DFT results

crystal & space group & case & functional & result & expt. \\
\hline
hexagonal TiMoS$_{2}$Se$_{2}$ & P-6m2, no. 187 & In$_{Ti}$ defect, 1 out of 4 & LDA & mean density of states in a window of roughly ±0.4 eV centred on E$_{F}$ 0.371 states/eV per atom & - \\
tetragonal lutetium nickel borocarbide & I4/mmm, no. 139 & (100) surface, d$_{slab}$ = 6.9 Å & PBE & calculated bandgap 0.00 eV & bulk LuNi2B2C (I4/mmm): band gap = 0 eV (a metal, no gap) \\